Formula, Space group, Theory, Result
Rb2CuAuCl6, I4/mmm, r2SCAN with spin-orbit coupling, spin splitting at the valence edge in r2SCAN 0.000 meV; Rashba coefficient of the valence edge in r2SCAN 0.00 eV Å; spin splitting at the conduction edge in r2SCAN 0.000 meV; Rashba coefficient of the conduction edge in r2SCAN 0.00 eV Å; valley splitting of the valence edge in r2SCAN 0.000 meV
K2PdTe2, Immm, r2SCAN with spin-orbit coupling, spin splitting at the valence edge in r2SCAN 0.000 meV; Rashba coefficient of the valence edge in r2SCAN 0.00 eV Å; spin splitting at the conduction edge in r2SCAN 0.000 meV; Rashba coefficient of the conduction edge in r2SCAN 0.00 eV Å; valley splitting of the valence edge in r2SCAN 0.000 meV
lithium fluorosilicate, "P312, No. 149", r2SCAN with spin-orbit coupling, spin splitting at the valence edge in r2SCAN 2 meV; spin splitting at the conduction edge in r2SCAN 0.000 meV; Rashba coefficient of the conduction edge in r2SCAN 0.00 eV Å; valley splitting of the valence edge in r2SCAN 2 meV
ordered Cs0.5Rb0.5Au, "Fm-3m, No. 225", r2SCAN with spin-orbit coupling, spin splitting at the valence edge in r2SCAN 0.000 meV; Rashba coefficient of the valence edge in r2SCAN 0.00 eV Å; spin splitting at the conduction edge in r2SCAN 0.000 meV; Rashba coefficient of the conduction edge in r2SCAN 0.00 eV Å; valley splitting of the valence edge in r2SCAN 0.000 meV
Cs2HgSn, "Cmcm, No. 63", r2SCAN with spin-orbit coupling, spin splitting at the valence edge in r2SCAN 0.000 meV; Rashba coefficient of the valence edge in r2SCAN 0.00 eV Å; spin splitting at the conduction edge in r2SCAN 0.000 meV; Rashba coefficient of the conduction edge in r2SCAN 0.00 eV Å; valley splitting of the valence edge in r2SCAN 0.000 meV
ordered Mg0.5Cd0.5Te, "R3m, No. 160", r2SCAN with spin-orbit coupling, spin splitting at the valence edge in r2SCAN 0.000 meV; Rashba coefficient of the valence edge in r2SCAN 0.01 eV Å; spin splitting at the conduction edge in r2SCAN 2 meV; Rashba coefficient of the conduction edge in r2SCAN 0.22 eV Å; share of the conduction edge's spins on one axis in r2SCAN 50 %
Cs2PtAs2, "Cmcm, No. 63", r2SCAN with spin-orbit coupling, spin splitting at the valence edge in r2SCAN 0.000 meV; Rashba coefficient of the valence edge in r2SCAN 0.00 eV Å; spin splitting at the conduction edge in r2SCAN 0.000 meV; Rashba coefficient of the conduction edge in r2SCAN 0.00 eV Å; valley splitting of the valence edge in r2SCAN 0.000 meV
LuBiWO6, "Pc, No. 7", r2SCAN with spin-orbit coupling, spin splitting at the valence edge in r2SCAN 34 meV; Rashba coefficient of the valence edge in r2SCAN 0.31 eV Å; share of the valence edge's spins on one axis in r2SCAN 100 %; overall share of the valence edge's spins on one axis in r2SCAN 98 %; spin splitting at the conduction edge in r2SCAN 48 meV
K2HfS3, P63/mcm, r2SCAN with spin-orbit coupling, spin splitting at the valence edge in r2SCAN 0.000 meV; Rashba coefficient of the valence edge in r2SCAN 0.00 eV Å; spin splitting at the conduction edge in r2SCAN 0.000 meV; Rashba coefficient of the conduction edge in r2SCAN 0.00 eV Å; valley splitting of the valence edge in r2SCAN 0.000 meV
ordered CsSr0.5Ca0.5Bi, "Pmc21, No. 26", r2SCAN with spin-orbit coupling, spin splitting at the valence edge in r2SCAN 97 meV; Rashba coefficient of the valence edge in r2SCAN 1.05 eV Å; share of the valence edge's spins on one axis in r2SCAN 100 %; overall share of the valence edge's spins on one axis in r2SCAN 100 %; spin splitting at the conduction edge in r2SCAN 0.000 meV
CdI2, R-3m, r2SCAN with spin-orbit coupling, spin splitting at the valence edge in r2SCAN 0.000 meV; Rashba coefficient of the valence edge in r2SCAN 0.00 eV Å; spin splitting at the conduction edge in r2SCAN 0.000 meV; Rashba coefficient of the conduction edge in r2SCAN 0.00 eV Å; valley splitting of the valence edge in r2SCAN 0.000 meV
BaZnOTe, "P63mc, No. 186", r2SCAN with spin-orbit coupling, spin splitting at the valence edge in r2SCAN 0.000 meV; Rashba coefficient of the valence edge in r2SCAN 0.00 eV Å; spin splitting at the conduction edge in r2SCAN 6 meV; Rashba coefficient of the conduction edge in r2SCAN 0.36 eV Å; share of the conduction edge's spins on one axis in r2SCAN 50 %
NaCaBi, "F-43m, No. 216", r2SCAN with spin-orbit coupling, spin splitting at the valence edge in r2SCAN 0.000 meV; spin splitting at the conduction edge in r2SCAN 0.000 meV; Rashba coefficient of the conduction edge in r2SCAN 0.00 eV Å; valley splitting of the valence edge in r2SCAN 0.000 meV
Sr2RhH5, I4mm, r2SCAN with spin-orbit coupling, spin splitting at the valence edge in r2SCAN 6 meV; spin splitting at the conduction edge in r2SCAN 1 meV; Rashba coefficient of the conduction edge in r2SCAN 0.08 eV Å; share of the conduction edge's spins on one axis in r2SCAN 50 %; overall share of the conduction edge's spins on one axis in r2SCAN 50 %
Na2BiSb, P21/c, r2SCAN with spin-orbit coupling, spin splitting at the valence edge in r2SCAN 0.000 meV; Rashba coefficient of the valence edge in r2SCAN 0.00 eV Å; spin splitting at the conduction edge in r2SCAN 0.000 meV; Rashba coefficient of the conduction edge in r2SCAN 0.00 eV Å; valley splitting of the valence edge in r2SCAN 0.000 meV
MgBeTe2, "Pna21, No. 33", r2SCAN with spin-orbit coupling, spin splitting at the valence edge in r2SCAN 0.000 meV; Rashba coefficient of the valence edge in r2SCAN 0.07 eV Å; share of the valence edge's spins on one axis in r2SCAN 75 %; overall share of the valence edge's spins on one axis in r2SCAN 64 %; spin splitting at the conduction edge in r2SCAN 1 meV
SbAs3S6, "P1, No. 1", r2SCAN with spin-orbit coupling, spin splitting at the valence edge in r2SCAN 1 meV; Rashba coefficient of the valence edge in r2SCAN 0.06 eV Å; share of the valence edge's spins on one axis in r2SCAN 91 %; overall share of the valence edge's spins on one axis in r2SCAN 91 %; spin splitting at the conduction edge in r2SCAN 13 meV
Zr2I3Br, P21/m, r2SCAN with spin-orbit coupling, spin splitting at the valence edge in r2SCAN 0.000 meV; Rashba coefficient of the valence edge in r2SCAN 0.00 eV Å; spin splitting at the conduction edge in r2SCAN 0.000 meV; Rashba coefficient of the conduction edge in r2SCAN 0.00 eV Å; valley splitting of the valence edge in r2SCAN 0.000 meV
Tl2HgTiSe4, "I-42m, No. 121", r2SCAN with spin-orbit coupling, spin splitting at the valence edge in r2SCAN 0.000 meV; spin splitting at the conduction edge in r2SCAN 25 meV; Rashba coefficient of the conduction edge in r2SCAN 0.37 eV Å; share of the conduction edge's spins on one axis in r2SCAN 50 %; overall share of the conduction edge's spins on one axis in r2SCAN 50 %
ordered CsAuBr0.5Cl2.5, "Cmmm, No. 65", r2SCAN with spin-orbit coupling, spin splitting at the valence edge in r2SCAN 0.000 meV; Rashba coefficient of the valence edge in r2SCAN 0.00 eV Å; spin splitting at the conduction edge in r2SCAN 0.000 meV; Rashba coefficient of the conduction edge in r2SCAN 0.00 eV Å; valley splitting of the valence edge in r2SCAN 0.000 meV
AgHg4O4F, C2/c, r2SCAN with spin-orbit coupling, spin splitting at the valence edge in r2SCAN 0.000 meV; Rashba coefficient of the valence edge in r2SCAN 0.00 eV Å; spin splitting at the conduction edge in r2SCAN 0.000 meV; Rashba coefficient of the conduction edge in r2SCAN 0.00 eV Å; valley splitting of the valence edge in r2SCAN 0.000 meV
CsHgSbTe3, "P21/m, No. 11", r2SCAN with spin-orbit coupling, spin splitting at the valence edge in r2SCAN 0.000 meV; Rashba coefficient of the valence edge in r2SCAN 0.00 eV Å; spin splitting at the conduction edge in r2SCAN 0.000 meV; Rashba coefficient of the conduction edge in r2SCAN 0.00 eV Å; valley splitting of the valence edge in r2SCAN 0.000 meV
BaBiO2I, "Cmcm, No. 63", r2SCAN with spin-orbit coupling, spin splitting at the valence edge in r2SCAN 0.000 meV; Rashba coefficient of the valence edge in r2SCAN 0.00 eV Å; spin splitting at the conduction edge in r2SCAN 0.000 meV; Rashba coefficient of the conduction edge in r2SCAN 0.00 eV Å; valley splitting of the valence edge in r2SCAN 0.000 meV
K2AuBi, "Cmcm, No. 63", r2SCAN with spin-orbit coupling, spin splitting at the valence edge in r2SCAN 0.000 meV; Rashba coefficient of the valence edge in r2SCAN 0.00 eV Å; spin splitting at the conduction edge in r2SCAN 0.000 meV; Rashba coefficient of the conduction edge in r2SCAN 0.00 eV Å; valley splitting of the valence edge in r2SCAN 0.000 meV
PbPt2I6, P-1, r2SCAN with spin-orbit coupling, spin splitting at the valence edge in r2SCAN 0.000 meV; Rashba coefficient of the valence edge in r2SCAN 0.00 eV Å; spin splitting at the conduction edge in r2SCAN 0.000 meV; Rashba coefficient of the conduction edge in r2SCAN 0.00 eV Å; valley splitting of the valence edge in r2SCAN 0.000 meV
Tl3TaS4, "I-43m, No. 217", r2SCAN with spin-orbit coupling, spin splitting at the valence edge in r2SCAN 5 meV; Rashba coefficient of the valence edge in r2SCAN 0.20 eV Å; share of the valence edge's spins on one axis in r2SCAN 100 %; split-off energy of the conduction edge in r2SCAN 0.627 eV; spin splitting at the conduction edge in r2SCAN 0.000 meV
Mg2Al2Se5, P21, r2SCAN with spin-orbit coupling, spin splitting at the valence edge in r2SCAN 5 meV; Rashba coefficient of the valence edge in r2SCAN 0.22 eV Å; share of the valence edge's spins on one axis in r2SCAN 99 %; overall share of the valence edge's spins on one axis in r2SCAN 93 %; spin splitting at the conduction edge in r2SCAN 0.000 meV
cubic CsPbBr3, Pm-3m, r2SCAN with spin-orbit coupling, spin splitting at the valence edge in r2SCAN 0.000 meV; Rashba coefficient of the valence edge in r2SCAN 0.00 eV Å; split-off energy of the conduction edge in r2SCAN 1.684 eV; spin splitting at the conduction edge in r2SCAN 0.000 meV; Rashba coefficient of the conduction edge in r2SCAN 0.00 eV Å
CsNa2Au3S3, Pmma, r2SCAN with spin-orbit coupling, spin splitting at the valence edge in r2SCAN 0.000 meV; Rashba coefficient of the valence edge in r2SCAN 0.00 eV Å; spin splitting at the conduction edge in r2SCAN 0.000 meV; Rashba coefficient of the conduction edge in r2SCAN 0.00 eV Å; valley splitting of the valence edge in r2SCAN 0.000 meV
Cs2CuSb, Cmcm, r2SCAN with spin-orbit coupling, spin splitting at the valence edge in r2SCAN 0.000 meV; Rashba coefficient of the valence edge in r2SCAN 0.00 eV Å; spin splitting at the conduction edge in r2SCAN 0.000 meV; Rashba coefficient of the conduction edge in r2SCAN 0.00 eV Å; valley splitting of the valence edge in r2SCAN 0.000 meV
Zr2RuPtSb2, "R3m, No. 160", r2SCAN with spin-orbit coupling, spin splitting at the valence edge in r2SCAN 1 meV; spin splitting at the conduction edge in r2SCAN 37 meV; Rashba coefficient of the conduction edge in r2SCAN 0.22 eV Å; share of the conduction edge's spins on one axis in r2SCAN 82 %; overall share of the conduction edge's spins on one axis in r2SCAN 42 %
ordered Sr0.5Ca0.5PSe3, "Pc, No. 7", r2SCAN with spin-orbit coupling, spin splitting at the valence edge in r2SCAN 1 meV; Rashba coefficient of the valence edge in r2SCAN 0.04 eV Å; spin splitting at the conduction edge in r2SCAN 0.000 meV; Rashba coefficient of the conduction edge in r2SCAN 0.01 eV Å; valley splitting of the valence edge in r2SCAN 0.000 meV